Calculated properties

HISS predicts that P_In near the interface of Al$_{2}$O$_{3}$ on InP(001) with In termination (3.0 Å into the InP from interface 1, the upper cation-terminated (001) face of InP against Al2O3, at a site bonded to 4 P) (remark: one site in one model; shallow levels aren't counted; includes a wider rearrangement of the stack) has a stable charge state at the VBM of InP of 2 e and a lowest-energy charge state with the Fermi level at the InP CBM of 0.00 e.